DFT results

crystal; case; method; remark; vacancy-mediated migration barrier into an adjacent Pd vacancy [eV]
B on Pd's site in amorphous Pd80Si20; mean over sites; PBEsol on r2SCAN geometries; "not checked against measurements; a learned potential made the glass; only 2 sites gave a value; sites were chosen for an easy hop of the host's atom"; 0.89